Simulation summary

According to harmonic transition-state theory on RPBE//rev-vdW-DF2, the reaction RuF5* + Si(CH3)3* → RuF4* + SiF(CH3)3* on Ru(0001) (remark: further bonds break past the saddle) has a log10 of the backward rate constant in s⁻¹ (300 °C, per site at unit coverages) of -5.4.
According to scalar-relativistic MP2, the Mg–Bi pair (neutral atoms, isolated) (unrestricted formalism, lowest electronic state obtained) (remark: unlike r2SCAN's) has a net number of unpaired spins (2.4 Å apart) of 3.
According to r2SCAN, the 12 O atoms (those within 4 Å of the defect) at an O vacancy holding one H (charge -1; as H on metal; the missing O was bonded to 2 In and 1 Ga; nearest metals Ga at 2.0 Å, In at 2.6 Å, In at 2.9 Å, Ga at 2.9 Å and Zn at 3.3 Å) in a-InGaZnO4 at a low density of 5.53 g/cm³ (remark: not checked against measurements; a learned potential made the glass; metals trap two of the electrons, and in HSE06 such forms are almost never as stable as charge +1; without the cell's charged background, about 0.2 eV higher per unit of positive charge) has a mean initial-state O 1s binding-energy shift (relative to the same atoms without the defect) of 0.10 eV.
At the r²SCAN-D4//ωB97X-D3(BJ) level, the gas-phase dissociative electron attachment e⁻ + NHMe → CH3⁻ + NH (parent molecule: methylaminyl radical) (remark: not checked against measurements) shows a thermochemical threshold energy at 0 K of 3.35 eV.
According to PBE0-D3(BJ)//ωB97X-D3(BJ), the gas-phase dissociative electron attachment e⁻ + SiCl2(NH2) → SiCl2 + NH2⁻ (remark: not checked against measurements) has a thermochemical threshold energy at 0 K of 2.29 eV.
At the r2SCAN level, an O atom (bonded to 3 Ga; 2.51 Å from the defect) at an O vacancy holding two H (charge 0; as two H on metals; the missing O was bonded to 1 In and 3 Ga; nearest metals Ga at 2.1 Å, Ga at 2.1 Å, In at 2.3 Å, Ga at 2.8 Å and In at 3.5 Å) in amorphous oxide of In and Ga in the atomic ratio 1:5 (remark: not checked against measurements; a learned potential made the glass; with the core hole its sign may differ) shows an initial-state O 1s binding-energy shift (relative to its element's mean in the defect-free film) of -0.33 eV and an initial-state O 1s binding-energy shift (relative to the same atom without the defect) of -0.43 eV.
At the ωB97M-V/SMD//B3LYP-D4 level, hydrolysis of the Si–Sn bond in the SiGeSn cluster model Si(OH)3-SnH3 by H2O in aqueous solution (microsolvated by 3 additional waters, in pure water, associative channel) (remark: this method missed its lab check) shows a Gibbs energy barrier at 25 °C (largest rise from the reactants or any minimum reached first) of 59.0 kJ/mol and a log10 of the Eyring rate per bond in s⁻¹ (25 °C, in pure water) of 2.5.
According to LAK on r²SCAN geometries, a Zn atom (bonded to 4 O at 1.95 to 2.26 Å) in amorphous oxide of In and Zn in the atomic ratio 1:2 (pristine structure from quench run 2) (remark: such values missed their lab check; a learned potential made the glass) has a quadrupole coupling C_Q of ⁶⁷Zn of 31.4 MHz.
At the rev-vdW-DF2 level, H2 on the mixed cobalt/silicon-terminated CoSi2 (110) surface (remark: this method missed its lab check) shows an adsorption energy (negative if bound) of -0.39 eV.
According to B3LYP-D4/C-PCM with 12 explicit outer waters, the dication [Ga(C2H3O2)(H2O)5]²⁺ in water (octahedral, singlet, ligand bound by 1 carboxyl O; ligand, in any protonation state: acetate) (remark: a structure keeps a stray imaginary mode) has a mean bond length from Ga to the ligand's carboxyl O of 1.998 Å, a mean bond length from Ga to water of 2.001 Å, a number of hydrogen bonds donated to the outer waters of 9 and a number of hydrogen bonds accepted from the outer waters of 2.
According to transition-state theory on HSE06-D3(BJ)//r²SCAN+rVV10, methoxo(methyl)bis(methylcyclopentadienyl)hafnium adsorbed on amorphous Si3N4 with 4.3 NH2 and 4.3 NH per nm² (1.16 nm² cell, gas at 10 Pa) (remark: not checked against measurements; one patch of a glass that a learned potential made; the slab has a lower form) has a log10 of the equilibrium fractional coverage by the intact molecule, ignoring reactions (250 °C) of -5.1.
At the r²SCAN on r²SCAN+rVV10 geometries level, one H2O molecule in amorphous HfAl2O5 (at one cell's lowest site, centred 2.26 Å from the nearest atom of the undisturbed glass, closest contact H to O 1.36 Å) (remark: not checked against measurements; a learned potential made the glass; for the intact gas, which may also react with the glass) shows a solution energy (from the free gas, negative if bound) of -0.29 eV.
According to r2SCAN, an O atom (bonded to 2 In, 1 Ga and 1 Zn; to 1 In, 1 Ga and 1 Zn without the defect; 3.89 Å from the defect) at interstitial H (charge -1; as H on metal; nearest metals Zn at 1.7 Å, In at 1.8 Å, Ga at 2.8 Å, In at 3.2 Å and Zn at 3.2 Å) in amorphous multicomponent oxide with In, Ga and Zn cations in a mole ratio of 1:3:2 (remark: such values missed their lab check; a learned potential made the glass; the structure isn't a minimum in HSE06; usually not the lowest form at this charge) has a quadrupole coupling C_Q of ¹⁷O of 3.33 MHz and a field-gradient asymmetry η of 0.69.
According to RPBE on rescaled r²SCAN geometries, a free-standing 0.72 nm thick (0001) film of TaN (P-6m2) (5-atomic-layer slab, Ta termination on both surfaces, ordered O overlayer adsorbed on the upper one at a coverage of 6.7 atoms/nm², 300 K, current ∥ [11-20]) (remark: not checked against measurements; a slightly lower magnetic state may exist; for the clean film: functionals differ widely on its moments) has a ratio to the clean film's ballistic conductance (along the same crystal direction) of 0.931.
According to harmonic transition-state theory on r²SCAN+rVV10//rev-vdW-DF2, SiCl2I(ads) → SiClI(ads) + Cl(ads) on HfSi(210) (Si termination, b < c < a setting) (remark: the same calculation in rev-vdW-DF2 missed its lab check on barriers) has a log10 of the forward rate constant in s⁻¹ (200 °C) of 11.3, a log10 of the forward rate constant in s⁻¹ (300 °C) of 11.6, a log10 of the forward rate constant in s⁻¹ (400 °C) of 11.7 and a log10 of the backward rate constant in s⁻¹ (300 °C, per site at unit coverages) of 8.1.
According to optB88-vdW//rev-vdW-DF2, the reaction 8/7 MoSi2(s) + MoCl4(g) → 3/7 Mo5Si3(s) + SiCl4(g) (remark: this method missed its lab check, putting depositions too far uphill) has an electronic reaction energy of -2.17 eV, a reaction free energy with each gas at 1 bar (200 °C) of -2.00 eV, a reaction free energy with each gas at 1 bar (300 °C) of -1.96 eV and a reaction free energy with each gas at 1 bar (400 °C) of -1.93 eV.
At the DD-PBE0 on HSE06 geometries level, interstitial N in zinc-blende GaAs (F-43m) (charge 0, spin 1/2, about C2v symmetry, nucleus: As with 1 N at 1.78 Å and 2 Ga at 2.41 Å, with the most spin) (remark: the isotropic part lacks core polarization) shows an isotropic ⁷⁵As hyperfine coupling a of 43.7 MHz and an axial ⁷⁵As hyperfine coupling b (A∥ = a + 2b) of 214 MHz.
At the transition-state theory on optB88-vdW//r²SCAN+rVV10 level, the reaction RuCpEt(CO)2 → Ru(C5H5)Et(CO)* + CO* (RuCpEt(CO)2 = dicarbonyl(cyclopentadienyl)(ethyl)ruthenium) on bare W(110) (1.13 nm² cell, gas at 10 Pa) (remark: r2SCAN+rVV10 missed its lab check on sticking probabilities; a higher saddle may lie on the way; an unconfirmed saddle; with estimated vibrations) shows a log10 of the rate constant of the reaction from the adsorbed state in s⁻¹ (250 °C) of 12.6.
According to r²SCAN on r²SCAN+rVV10 geometries, reacted XeF2 (split into Xe (on Hf) and 2 × F (on Hf)) on bare monoclinic HfO2(-111) (coverage 0.76 per nm²) (remark: other products may be lower) has a shift of the vacuum level by the adsorbate (relative to the adsorbate-free surface) of 0.35 eV.
According to r²SCAN+rVV10, the reaction Si-CH3 + NH3 → Si-NH2 + CH4 of one molecule with one Si-CH3 bond in Si22C22O33H66 model of organosilicate glass (SiCOH) with a methyl-to-silicon ratio of 1 (a single 1.84 Å bond, picked for its low product energy, between the attacked Si (bound to 3 O, 1 C) and the leaving C (bound to 3 H, 1 Si, angles to the bond 110°, 112°, 112°)) (remark: barely checked against measurements; the glass is a bond-switching model; probably about 0.2 eV too low, to judge by coupled cluster on molecules) has a transition-state energy (relative to the free gas and the empty glass) of 2.36 eV and an activation barrier (from the molecule's lowest state beside the bond) of 2.69 eV.
At the ωB97X-D3(BJ) level, gaseous SiCl2(OiPr)⁺ (singlet, cation of: dichloro(isopropoxo)silicon) shows a Si-Cl distance (center to ligand) of 1.955 Å, a Si-O distance of 1.549 Å, a Cl-Si-Cl angle of 119 degrees, a smallest Cl-Si-O angle of 119 degrees and a largest Cl-Si-O angle of 122 degrees.
At the RPBE level, a regular Hf-O bond near the interface of amorphous HfO2 on amorphous InGa3Zn2O8 (3.0 Å into the amorphous HfO2 from interface 1, total charge 0, reaction: among the atoms of Hf-O + HF, a step that breaks O-Hf, O-H, O-Hf, O-Hf, Hf-O, Hf-O and Hf-F and forms Zn-O, O-Hf, O-Hf, O-Hf, O-Hf, O-Hf, O-H, Hf-F, Hf-O, Hf-F and Hf-O) (remark: one path at one site in one model; may include a change elsewhere in the stack; not checked against measurements) shows a reaction energy (final less initial state) of 0.07 eV.
At the transition-state theory on HSE06-D3(BJ)//r²SCAN+rVV10 level, the reaction C4H10O3P* + H* → C4H10 + HO3P* at a full inhibitor layer of butylphosphonic acid (bound by BuPO3H2 + OH* → PC4H10O3* + H2O; 3.4 per nm²) on amorphous SiO2 with 4.1 OH per 100 Å² of surface (cell footprint 1.45 nm²) (remark: r2SCAN+rVV10 missed its lab check on layers' densities and losses; one patch of a glass that a learned potential made; other bonds change too; the loss may only thin the layer; the slab has a lower form; with estimated vibrations) shows a log10 of the net rate per site in s⁻¹, ignoring competing reactions (150 °C) of -28.4, a log10 of the net rate per site in s⁻¹, ignoring competing reactions (250 °C) of -20.5, a log10 of the net rate per site in s⁻¹, ignoring competing reactions (350 °C) of -15.2 and a log10 of the net rate per site in s⁻¹, ignoring competing reactions (450 °C) of -11.3.
According to scalar-relativistic Hartree-Fock, the Rb–Xe pair (neutral atoms, isolated) (lowest-energy state found, with respect to the isolated atoms) (remark: not checked against measurements) has an interaction energy (0.7 Å apart) of 1019.2 eV, an interaction energy (0.8 Å apart) of 625.6 eV, an interaction energy (0.9 Å apart) of 403.9 eV, an interaction energy (1 Å apart) of 274.2 eV, an interaction energy (1.1 Å apart) of 192.4 eV and an interaction energy (1.2 Å apart) of 137.8 eV.